Oxygen at an interstitial site (O(i)) in beta-trisilicon tetranitride (P6_3/m) (in its lowest form at each charge) was studied in hybrid DFT (HSE06) (remark: not checked against measurements), where its ΔV_rel (q = +1, E_F = E_V) equals 10.5 Å^3 and its relaxation volume (charge state +1, electron reservoir at the CBM) equals 12.7 Å^3.

The complex formed by a single vacancy and a substitutional boron atom (v(C)–B(C)) in cubic diamond (carbon) (in its lowest form at each charge) was studied in DD-r²SCAN, where its ΔV_rel (q = +1, E_F = E_V) equals 1.6 Å^3, its relaxation volume (charge state +1, electron reservoir at the CBM) equals 2.4 Å^3, its rate of change of the formation energy with equibiaxial tensile strain in (001), charge +1, Fermi level at the top of the valence band equals -83 meV/%, its rate of change of the formation energy with uniaxial-stress tensile strain along [110], q = +1, Fermi energy at the valence band edge, lowest value over orientations equals -62 meV/% and its strain coefficient of the formation energy (tension positive) for uniaxial loading along [110] with free lateral relaxation, most positive over orientations, charge +1, Fermi level at E_V equals -20 meV/%.

Mo on Sc's site at the antiphase boundary on (111) in Al3Sc (Pm-3m) (with a shift of 1/2[1-10]) was studied in r²SCAN (VASP), where its relaxation volume far from the fault equals -10.7 Å^3.

Within DFT (r2SCAN), V_Cu at the maximum of the generalized stacking fault energy curve for 1/2[1-10] slip on (110) in copper (Fm-3m) is found to have a relaxation volume far from the fault of -3.7 Å^3.

Within DFT (r2SCAN), the complex formed by hydrogen at an interstitial site and a missing oxygen atom (H(i)–v(O)) in low quartz (silicon(IV) oxide) (in its lowest form at each charge) (remark: not checked against measurements) is found to have a ΔV_rel (q = -1, E_F = E_V) of -1.6 Å^3, a relaxation volume (charge state -1, electron reservoir at the CBM) of -16.5 Å^3, a rate of change of the formation energy with equibiaxial tensile strain in (001), charge -1, Fermi level at the top of the valence band of -5 meV/%, a rate of change of the formation energy with uniaxial-stress tensile strain along [100], q = -1, Fermi energy at the valence band edge, lowest value over orientations of -9 meV/% and a strain coefficient of the formation energy (tension positive) for uniaxial loading along [100] with free lateral relaxation, most positive over orientations, charge -1, Fermi level at E_V of 11 meV/%.

Nitrogen at an interstitial site (N(i)) in zinc blende gallium monophosphide (in the lowest form on its migration path) was studied in DFT (r2SCAN) (remark: not checked against measurements), where its ΔV_rel (q = -1, E_F = E_V) equals 10.2 Å^3 and its relaxation volume (charge state -1, electron reservoir at the CBM) equals 13.3 Å^3.

Within DFT (PBEsol), substitutional scandium on the zirconium site (Sc(Zr)) in rock salt zirconium(III) nitride (remark: not checked against measurements) is found to have a relaxation volume of -1.4 Å^3, a dE_f/dε for biaxial strain in the (001) plane, tension positive of 37 meV/% and a strain coefficient of the formation energy for uniaxial stress along [100], tension positive of 15 meV/%.

Within DFT (r2SCAN), interstitial C in hexagonal La2O3 (P-3m1) (in the lowest form on its migration path) (remark: a rival form or path lies close; not checked against measurements) is found to have a ΔV_rel (q = -2, E_F = E_V) of 19.5 Å^3 and a relaxation volume (charge state -2, electron reservoir at the CBM) of 18.9 Å^3.

Fluorine at an interstitial site (F(i)) in indium gallium zinc oxide (P2/m) (with its cations ordered, in its lowest form at each charge) was studied in DD-r²SCAN (remark: not checked against measurements), where its ΔV_rel (q = -1, E_F = E_V) equals 5.9 Å^3, its relaxation volume (charge state -1, electron reservoir at the CBM) equals 2.3 Å^3, its rate of change of the formation energy with equibiaxial tensile strain in (001), charge -1, Fermi level at the top of the valence band equals -211 meV/% and its linear coefficient of E_f(ε) for uniaxial stress in the [100] direction, ε > 0 in tension, charge state -1, ε_F at the VBM equals -44 meV/%.

Substitutional silicon on the nitrogen site (Si(N)) in 2H-aluminium nitride (in its lowest form at each charge) was studied in hybrid DFT (HSE06) (remark: not checked against measurements), where its relaxation volume in charge state 0 equals 18.0 Å^3, its formation energy sensitivity to equibiaxial tensile strain in the (001) plane for the defect with charge 0, ∂E_form/∂ε equals -320 meV/%, its lowest slope of formation energy vs. tensile strain among defect orientations, uniaxial stress along [100], charge 0 equals -153 meV/% and its highest slope of formation energy vs. tensile strain among defect orientations, uniaxial stress along [100], charge 0 equals -94 meV/%.

Within DFT (r2SCAN), substitutional cadmium on the aluminum site (Cd(Al)) in θ-copper dialuminide (I4/mcm) (remark: not checked against measurements) is found to have a relaxation volume of 5.8 Å^3, a dE_f/dε for biaxial strain in the (001) plane, tension positive of -76 meV/% and a strain coefficient of the formation energy for uniaxial stress along [100], tension positive of -24 meV/%.

Al on Si's site next to interstitial Fe in diamond cubic Si (Fd-3m) (in its lowest form at each charge) was studied in hybrid DFT (HSE06), where its ΔV_rel (q = +1, E_F = E_V) equals 11.4 Å^3, its relaxation volume (charge state +1, electron reservoir at the CBM) equals 8.6 Å^3, its minimum dE_f/dε over defect orientations for biaxial tensile strain in the (001) plane, q = +1, E_F at the VBM equals -89 meV/%, its upper bound over defect orientations of the formation energy change per unit tensile biaxial strain in the (001) plane, charge +1, Fermi level at VBM equals -85 meV/%, its rate of change of the formation energy with uniaxial-stress tensile strain along [110], q = +1, Fermi energy at the valence band edge, lowest value over orientations equals -56 meV/% and its strain coefficient of the formation energy (tension positive) for uniaxial loading along [110] with free lateral relaxation, most positive over orientations, charge +1, Fermi level at E_V equals -23 meV/%.